Within a model fitted to full electron-phonon transport (PBEsol, on bands fitted to HSE06's), trigonal MoSeS (P-3m1, no. 164) is found to have a best power factor with electrons, as a mean over directions, by a model fitted to full matrix elements of 48 μW/(cm K²).
rhombohedral Al2S3 (R-3c, no. 167) was studied in a model fitted to full electron-phonon transport (PBEsol, on bands fitted to HSE06's), where its best power factor with electrons, as a mean over directions, by a model fitted to full matrix elements equals 8.7 μW/(cm K²).